When tBuOH adsorbed on α-cristobalite SiO2(101) with 2.4 OSiMe3 and 2.4 OH per nm² (coverage 0.61 per nm², intact) is calculated with r2SCAN+rVV10 (remark: distant slab atoms move, so it may depend on the cell's size; one of several forms of this termination), the deformation energy of the surface is 0.26 eV, the deformation energy of the adsorbate is 0.02 eV, the interaction energy of the deformed adsorbate and surface is -0.96 eV and the nonlocal dispersion term of the adsorption energy is -0.46 eV.